{"compound": "monoclinic Bi2TaO5Br", "space_group": "C2/m", "method": "r2SCANh", "magnetic moment [μB per atom]": 0.00}
{"compound": "orthorhombic Ba3Al2Ge2", "space_group": "Immm", "method": "DFT-PBE", "magnetic moment [μB per atom]": 0.00}
{"compound": "tetragonal RbVO3", "space_group": "P4mm", "method": "r2SCAN+rVV10", "magnetic moment [μB per atom]": 0.00}
{"compound": "Li9Ge2", "space_group": "C2/m", "method": "DFT-r2SCAN", "magnetic moment [μB per atom]": 0.09}
{"compound": "NdTe2", "space_group": "I4/mmm", "method": "DFT-PBE", "remark": "4f moments left out", "magnetic moment [μB per atom]": 0.00}
{"compound": "Ba2P2PoS5", "space_group": "P-1", "method": "r2SCAN+rVV10", "magnetic moment [μB per atom]": 0.00}
{"compound": "hexagonal Zr6CuAs2", "space_group": "P-62m", "method": "DFT-r2SCAN", "magnetic moment [μB per atom]": 0.00}
{"compound": "orthorhombic Li3P2O2N3", "space_group": "Cmc21", "method": "DFT-r2SCAN", "magnetic moment [μB per atom]": 0.00}
{"compound": "Rb2RhCl6", "space_group": "Fm-3m", "method": "r2SCAN+rVV10", "magnetic moment [μB per atom]": 0.11}
{"compound": "BaCdS2", "space_group": "P3m1", "method": "DFT-r2SCAN", "magnetic moment [μB per atom]": 0.00}
{"compound": "LiLaAu4O8", "space_group": "Pmm2", "method": "DFT-r2SCAN", "magnetic moment [μB per atom]": 0.00}
{"compound": "tetragonal ZrBeSi2", "space_group": "P4/nmm", "method": "DFT-PBE", "magnetic moment [μB per atom]": 0.00}
{"compound": "monoclinic Sr2FeAuO6", "space_group": "C2/m", "method": "r2SCAN+U", "magnetic moment [μB per atom]": 0.00}
{"compound": "tetragonal LuTh2H6", "space_group": "I4/mmm", "method": "r2SCAN+rVV10", "magnetic moment [μB per atom]": 0.00}
{"compound": "monoclinic CoB2O3F2", "space_group": "Cm", "method": "r2SCAN+U+rVV10", "magnetic moment [μB per atom]": 0.00}
{"compound": "tetragonal Sr4O2TeSe", "space_group": "P4mm", "method": "r2SCAN+rVV10", "magnetic moment [μB per atom]": 0.00}
{"compound": "LiCrVF6", "space_group": "P312", "method": "PBE+U", "magnetic moment [μB per atom]": 0.67}
{"compound": "SrMg2Si2", "space_group": "I4/mmm", "method": "DFT-r2SCAN", "magnetic moment [μB per atom]": 0.00}
{"compound": "AgMn2BS4", "space_group": "Pmn21", "method": "DFT-r2SCAN", "magnetic moment [μB per atom]": 0.00}
{"compound": "tetragonal Rb2OsO4", "space_group": "I4/mmm", "method": "DFT-r2SCAN", "magnetic moment [μB per atom]": 0.19}
{"compound": "KInAt4", "space_group": "Pnna", "method": "DFT-r2SCAN", "magnetic moment [μB per atom]": 0.00}
{"compound": "rhombohedral ordered Ba2NBr0.2Cl0.8", "space_group": "R-3m", "method": "r2SCAN+rVV10", "magnetic moment [μB per atom]": 0.00}
{"compound": "tetragonal SrMnNiP2", "space_group": "P4/nmm", "method": "DFT-r2SCAN", "magnetic moment [μB per atom]": 0.00}
{"compound": "tetragonal BaWO4", "space_group": "I41/amd", "method": "DFT-PBE", "magnetic moment [μB per atom]": 0.00}
{"compound": "YPt4Al4", "space_group": "P63/mmc", "method": "DFT-PBEsol", "magnetic moment [μB per atom]": 0.00}
{"compound": "tetragonal LiMn2As2", "space_group": "I4/mmm", "method": "DFT-r2SCAN", "magnetic moment [μB per atom]": 0.00}
{"compound": "tetragonal KAuO2", "space_group": "I41/a", "method": "DFT-r2SCAN", "magnetic moment [μB per atom]": 0.00}
{"compound": "monoclinic KScW2O8", "space_group": "P2/c", "method": "DFT-r2SCAN", "magnetic moment [μB per atom]": 0.00}
{"compound": "rhombohedral CaRh6As4", "space_group": "R-3m", "method": "DFT-r2SCAN", "magnetic moment [μB per atom]": 0.00}
{"compound": "tetragonal Ca(O2)2", "space_group": "I4/mmm", "method": "DFT-r2SCAN", "magnetic moment [μB per atom]": 0.40}
{"compound": "trigonal LuAcWO6", "space_group": "P-31c", "method": "DFT-r2SCAN", "magnetic moment [μB per atom]": 0.00}
{"compound": "monoclinic Ca2MnSbO6", "space_group": "P21/c", "method": "r2SCAN+U+rVV10", "magnetic moment [μB per atom]": 0.00}